Calculated properties

compound & case & theory & distance between Ba and its 4 nearest Si neighbours [angstrom] & radial force constant k_r between Ba and each of its 4 nearest Si neighbours [eV/Å²] \\
\hline
zinc-blende SiC & Ba incorporated on the C sublattice (BaC), net charge +4 e & r²SCAN & 2.73 & 7.7 \\